DFT results

Task: estimate the scalar-relativistic ωB97M-V result for the C + Ni system (two neutral atoms in free space) (ΔE = E_pair − ΣE_atom, lowest electronic state identified) (remark: not checked against measurements).
Answer: interatomic potential at 1.4 Å -2.183 eV

Task: estimate the ωB97X-D3(BJ) result for gaseous SnCl3(OH) (name: trichloro(hydroxo)tin).
Answer: minimum Sn–Cl distance between central atom and ligand 2.276 Å, maximum centre-to-ligand Sn–Cl distance 2.286 Å, Sn–O interatomic distance 1.929 Å, min ∠Cl-Sn-Cl 109 degrees, largest Cl–Sn–Cl bond angle 110 degrees and smallest chlorine–tin–oxygen angle 109 degrees

Q: What does r2SCAN+rVV10 give for (benzene)(1,3-cyclohexadiene)ruthenium adsorbed on hydroxylated anatase TiO2(001), with 4.7 terminal OH per nm² (molecular adsorption, coverage 0.78 nm⁻²) (remark: the real surface's reconstruction is left out)?
A: The adsorbate charge state from Bader charge analysis (net charge, electron gain negative) is 0.09 e and the shift in the local vacuum level above the surface upon adsorption is -0.70 eV.

Q: What does r2SCAN give for cleavage on the (01-12) plane of Ru (space group P63/mmc) (cut between atomic planes 0.53 Å apart)?
A: The unrelaxed E_sep (opening δ = 0.15 Å) is 0.203 J m-2, the unrelaxed E_sep (opening δ = 0.3 Å) is 0.682 J m-2, the unrelaxed E_sep (opening δ = 0.45 Å) is 1.287 J m-2, the unrelaxed E_sep (opening δ = 0.53 Å) is 1.627 J m-2, the unrelaxed E_sep (opening δ = 0.6 Å) is 1.926 J m-2 and the unrelaxed E_sep (opening δ = 0.8 Å) is 2.752 J m-2.

Task: estimate the HSE06 result for interstitial Pt in beta-Si3N4 (space group P63/m) (charge +1, spin 1/2, about Ci symmetry, nucleus: Si with 4 N at 1.71 to 1.77 Å, 2.82 Å from the atom with the most spin, mean of 2 alike) (remark: the isotropic part lacks core polarization).
Answer: isotropic hyperfine interaction with the ²⁹Si nucleus 1.30 MHz and ²⁹Si anisotropic HFCC A_aniso (A∥ = A_iso + 2A_aniso) -0.55 MHz

Q: What does HISS give for Al_Ga-F complex near the a-Al2O3/a-InGaZnO4 interface (2.2 Å deep in a-InGaZnO4, measured from interface 1) (remark: one site in one model; includes a wider rearrangement of the stack; an unsure charge correction; not checked against measurements)?
A: The energy change on passivation, atoms exchanged with F2 molecules, Fermi level at midgap of amorphous InGaZnO4 (negative if exothermic) is -1.57 eV and the energy of reaction for passivation from HF with 1/2 H2 given off, Fermi energy at midgap of amorphous InGaZnO4 (negative = exothermic) is 1.47 eV.

Task: estimate the DD-r2SCAN result for Ag(i) in quartz (silicon dioxide) (space group P3_221, #154) (total magnetization (μB): 0 for q = +1, 1 for q = 0) (remark: one charge is never the lowest (negative U)).
Answer: E(1+/0) - E_VBM 8.12 eV and E_CBM - E(1+/0) 2.46 eV

Task: estimate the DD-RSH-CAM result for Cu on Cd's site in zinc-blende CdS (space group F-43m) (remark: a further charge may be stable; this method missed its lab check).
Answer: maximum stable charge state 0.00 e and lowest thermodynamically stable charge state -1 e

Q: What does transition-state theory on optB88-vdW//r2SCAN+rVV10 give for (cyclopentadienyl)tris(dimethylamido)hafnium adsorbed on a full inhibitor layer of pyrrole (bound by pyrrole + OH* → C4H4N* + H2O; 3.3 per nm²) on amorphous HfO2 with 6.7 OH per nm² (1.19 nm² cell) (remark: not checked against measurements; one patch of a glass that a learned potential made; with estimated vibrations)?
A: The Arrhenius activation energy of molecular desorption at 250 °C is 1.15 eV, the log10[k_des,mol (s⁻¹)] at 150 °C is 5.3, the log10[k_des,mol (s⁻¹)] at 250 °C is 8.0 and the log10[k_des,mol (s⁻¹)] at 350 °C is 9.8.

Task: estimate the r2SCAN+rVV10 result for the reaction [C4H9S]* + TaCl5 → Cl* + [C4H9S]TaCl4* at a full inhibitor layer of butanethiol (bound by BuSH → C4H9S* + ½ H2; 5.9 per nm²), less one molecule per cell, on bare Mo(110) (1.54 nm² cell) (remark: not checked against measurements; other bonds change too).
Answer: energy change of reaction from isolated reactants to adsorbed products -2.01 eV

Q: What does r2SCAN on r2SCAN+rVV10 geometries give for a freestanding (011)-oriented Hf0.5Zr0.5O2 thin film 6 cation layers thick, cut from the ferroelectric orthorhombic Pca2_1 phase (polar c axis, alternating Hf/Zr planes, (1×2) surface cell, 1 O²⁻ added to the positive face and as many removed from the negative face per 75 Å²) (remark: not checked against measurements)?
A: The E_surf (mean of both faces) is 1.63 J m-2, the total energy relative to the bulk m-phase (P21/c) is 689.3 meV per cation, the parent bulk phase energy with the monoclinic (P21/c) bulk set to zero is 54.6 meV per cation, the ΔE per added surface charge pair vs. the bare slab (ΔE < 0 is favorable) is -2.166 eV and the vacuum level (VL) offset of the +P face with respect to the −P face is 0.28 eV.

Task: estimate the r2SCAN+rVV10//rev-vdW-DF2 result for SiI2OC(CH3)(CHC(CH3)(O)) on CoSi(100), mixed Co/Si termination (remark: the same calculation in rev-vdW-DF2 missed its lab check; an adsorbate has partly split; some starts fell apart, so it may be short-lived; the slab's lower magnetic state isn't used).
Answer: formation energy referenced to gas-phase CH4, H2O, SiH4, HI and H2 0.47 eV